Calculated properties

## (111) surface of germanium with every outermost atom terminated by a single hydrogen atom, etch step (*Ge)2GeF2 + HF(g) + NH3(g) → (*Ge)GeF3 + *GeH + NH3(g) (HF breaking the Ge-Ge back bond, with NH3 as the proton's relay; once the site has reacted with 1 HF), supercell cross-section 1.25 nm²
transition-state theory on r²SCAN+rVV10 results
remark: this method missed its lab check on barriers
log10 of the rate constant of crossing the barrier in s⁻¹ (from the adsorbed state, 25 °C): -11.2
log10 of the rate constant of crossing the barrier in s⁻¹ (from the adsorbed state, 250 °C): -1.4
log10 of the rate constant of crossing the barrier in s⁻¹ (from the adsorbed state, 600 °C): 3.9

## Si(001)-(2×1) with all other surface sites capped by H, reaction SiH2CH3* + H* → SiH2* + CH4(g) (elimination from an adsorbed fragment; the group's CH3 leaves with the other site's H) at neighbouring atoms of two dimers in one row (Ge-SiH2CH3 and Ge-H), periodic surface cell, 2.36 nm²
transition-state theory on HSE06-D3(BJ)//r²SCAN+rVV10 results
remark: not checked against measurements
log10 of the rate constant of crossing the barrier in s⁻¹ (400 °C): -5.8
log10 of the rate constant of crossing the barrier in s⁻¹ (600 °C): -1.6
log10 of the rate constant of crossing the barrier in s⁻¹ (800 °C): 1.1
log10 of the rate constant of crossing the barrier in s⁻¹ (1000 °C): 2.9

## H-covered 4H-SiC(0001) with bilayer steps, apart from the reacting sites, reaction SiH3* → SiH2* + H* (decomposition of an adsorbed fragment; the group's H moves to a surface C atom that is two bonds from its site) at two neighbouring atoms of a step's edge (C-SiH3 and bare C), periodic surface cell, 2.62 nm²
transition-state theory on ωB97M-V//r²SCAN+rVV10 with a CCSD(T) cluster correction results
remark: r2SCAN+rVV10 missed its lab check on barriers
log10 of the rate constant of crossing the barrier in s⁻¹ (1100 °C): 10.2
log10 of the rate constant of crossing the barrier in s⁻¹ (1350 °C): 10.6
log10 of the rate constant of crossing the barrier in s⁻¹ (1600 °C): 11.0

## α-cristobalite SiO₂(101) slab with a surface concentration of 4.9 F atoms per nm², etch step (*O)2SiF2 + HF(g) + H2O(g) → (*O)SiF3 + *OH + H2O(g) (HF breaking the Si-O back bond, with H2O as the proton's relay; once the site has reacted with 1 HF), 1.63 nm^2 surface supercell
transition-state theory on rev-vdW-DF2//r²SCAN+rVV10 results
remark: r2SCAN+rVV10 missed its lab check on barriers
log10 of the rate constant of crossing the barrier in s⁻¹ (from the adsorbed state, 25 °C): 0.4
log10 of the rate constant of crossing the barrier in s⁻¹ (from the adsorbed state, 250 °C): 4.6
log10 of the rate constant of crossing the barrier in s⁻¹ (from the adsorbed state, 600 °C): 6.8

## Si(001)-(2×1) with all other surface sites capped by Cl, reaction SiH2Cl2(g) → SiHCl2* + H* (dissociative adsorption) at the two atoms of one dimer (bare Si and bare Si), periodic surface cell, 2.36 nm²
transition-state theory on HSE06-D3(BJ)//r²SCAN+rVV10 with a CCSD(T) cluster correction results
remark: r2SCAN+rVV10 missed its lab check on barriers
log10 of the rate constant of crossing the barrier in s⁻¹ (from the adsorbed state, 800 °C): 9.9
log10 of the rate constant of crossing the barrier in s⁻¹ (from the adsorbed state, 1000 °C): 10.3

## Rh(111) + 1.0 F nm⁻² (terrace), etch step *RhF2 + *F → RhF3(g) (the Rh is an adatom, and takes F from the terrace), 0.99 nm^2 surface supercell
transition-state theory on RPBE//r²SCAN+rVV10 results
remark: not checked against measurements; a higher saddle may lie on the way; its electronic state is in doubt; r2SCAN+rVV10's magnetism here may be an artefact; the products lie above the transition state
log10 of the rate constant of crossing the barrier in s⁻¹ (25 °C): 6.3
log10 of the rate constant of crossing the barrier in s⁻¹ (250 °C): 9.2
log10 of the rate constant of crossing the barrier in s⁻¹ (600 °C): 10.8

## AlN(11-20) clean surface, reaction Mg (adatom) + Al (top layer) → Mg (top layer) + Al (adatom) (an adatom's exchange into the top layer), periodic surface cell, 1.07 nm²
transition-state theory on r²SCAN+rVV10 results
remark: not checked against measurements
log10 of the rate constant of crossing the barrier in s⁻¹ (1100 °C): 7.4
log10 of the rate constant of crossing the barrier in s⁻¹ (1350 °C): 8.3
log10 of the rate constant of crossing the barrier in s⁻¹ (1600 °C): 8.9

## Cl-covered NiAl(110) (6.5 Cl/nm² on the terrace), etch step *NiCl + *Cl → NiCl2(g) (the Ni is an adatom, and takes Cl from the terrace), 0.92 nm^2 surface supercell
transition-state theory on RPBE//r²SCAN+rVV10 results
remark: not checked against measurements; the products lie above the transition state
log10 of the rate constant of crossing the barrier in s⁻¹ (25 °C): 10.9
log10 of the rate constant of crossing the barrier in s⁻¹ (250 °C): 11.6
log10 of the rate constant of crossing the barrier in s⁻¹ (600 °C): 12.0

## H-covered Si0.75Ge0.25(001)-2×1, strained to the lattice of Si (−1.0%), reaction Si2H6(g) + H* → SiH3* + SiH4(g) (exchange with a surface group; the molecule's Si atom gives one of its own H atoms to the leaving group, and takes the surface's) at a surface Si atom, 2.36 nm² cell
transition-state theory on rev-vdW-DF2//r²SCAN+rVV10 results
remark: not checked against measurements; one random arrangement of the alloy
log10 of the rate constant of crossing the barrier in s⁻¹ (from the adsorbed state, 800 °C): 4.5

## clean Ge(001)-2×1, reaction As (adatom) + Ge (top layer) → As (top layer) + Ge (adatom) (an adatom's exchange into the top layer), 2.56 nm² cell
transition-state theory on r²SCAN+rVV10 results
remark: not checked against measurements
log10 of the rate constant of crossing the barrier in s⁻¹ (300 °C): 3.9
log10 of the rate constant of crossing the barrier in s⁻¹ (400 °C): 5.2
log10 of the rate constant of crossing the barrier in s⁻¹ (500 °C): 6.2